According to rev-vdW-DF2, Al(CH3CH(CH2)CH3)(acac) adsorbed on Al/Ru-terminated RuAl(110) (acac: acetylacetonate) has a longest C-C bond length within the adsorbate of 1.54 Å, a C-H bond length within the adsorbate of 1.15 Å, a longest Al-O bond length within the adsorbate of 1.89 Å and a C-O bond length within the adsorbate of 1.41 Å.
At the r²SCAN+rVV10 level, polar orthorhombic (Pca21) HfO2 with Lu on 6.25% of the cation sites and compensating vacancies on 1.56% of the O sites ((001) film at -2% biaxial strain, one quasi-random Hf30Lu2O63 cell, uniform polarization reversal through the tetragonal structure) shows a volume per cation site (at the transition state) of 32.43 Å³ and a calculated band gap (at the transition state) of 4.28 eV.
At the r2SCAN meta-GGA level, the complex formed by Si incorporated on the Ge sublattice and Si incorporated on the Ge sublattice in α-quartz GeO$_2$ (P3$_1$21) (charge 0, C1 symmetry, local vibrational mode: the 6th highest of 16) (remark: its lab check passed, but had no case like this; may lie within the host's longitudinal optical band) shows an isotope shift of the harmonic wavenumber (³⁰Si in place of ²⁸Si at both of the defect's Si) of -6.4 cm-1.
At the r²SCAN on HSE06 geometries level, the complex formed by Na incorporated on the Mg sublattice and N incorporated on the O sublattice in MgO (charge +1, spin 1/2, about Cs symmetry, nucleus: O with 6 Mg at 2.09 to 2.15 Å, 2.71 Å from the atom with the most spin, mean of 2 alike) (remark: this charge is never the stable one; in a test radical the isotropic part was over 25% off the all-electron value) shows an isotropic ¹⁷O hyperfine coupling a of -5.81 MHz and an axial ¹⁷O hyperfine coupling b (A∥ = a + 2b) of -5.33 MHz.
According to HSE06 hybrid DFT, interstitial Pt in CaF2 (Fm-3m) (remark: the guest may have taken a host atom's site) has a distance from the Pt atom to its nearest neighbour, F (charge +4) of 1.90 Å and a distance from the Pt atom to its nearest neighbour, F (charge +3) of 1.94 Å.
According to harmonic transition-state theory on optB88-vdW//rev-vdW-DF2, the reaction SiH3N(CH3)2* → N(CH3)2* + SiH3* on Si-terminated CoSi2(111) precovered with 3.6 N(CH3)2 per nm² (simulation cell of 1.12 nm² in the surface plane) (remark: the same calculation in rev-vdW-DF2 missed its lab check on clean surfaces' barriers; the barrier may be too high, as the path starts above the reactants' lowest state; the layer rearranges into a higher form than its reference, and a lower one may exist; the path may rise further; a lower path may have been missed; only an estimate, as no saddle converged; may be too fast, as any rise to the separated fragments isn't counted) has a log10 of the forward rate constant in s⁻¹ (200 °C) of -6.7, a log10 of the forward rate constant in s⁻¹ (300 °C) of -3.6, a log10 of the forward rate constant in s⁻¹ (400 °C) of -1.4 and a log10 of the reaction probability per collision from the gas (300 °C, if the layer doesn't block it) of -15.1.
At the HSE06 hybrid DFT level, the complex formed by Mg incorporated on the Al sublattice and Ga incorporated on the Al sublattice in sapphire (Al$_2$O$_3$) (charge +1, spin 1, about C1 symmetry, nucleus: O with 3 Al at 1.83 to 1.92 Å and 1 Mg at 1.96 Å, 4.24 Å from the atom with the most spin) (remark: the sign means little, as η is near 1) shows a quadrupole coupling eQVzz/h of ¹⁷O of 1.87 MHz and a field-gradient asymmetry η of 0.94.
At the HSE06 hybrid DFT level, defect complex of C_O and H near the interface of amorphous HfO$_2$ on amorphous In$_3$GaZn$_2$O$_8$ (distance from interface 1 into the amorphous In$_3$GaZn$_2$O$_8$: 2.5 Å) (remark: one site in one model; the passivant doesn't stay bonded at the defect; its depth differs with its charge) shows a net spin moment (charge state +7) of 0.00 μB.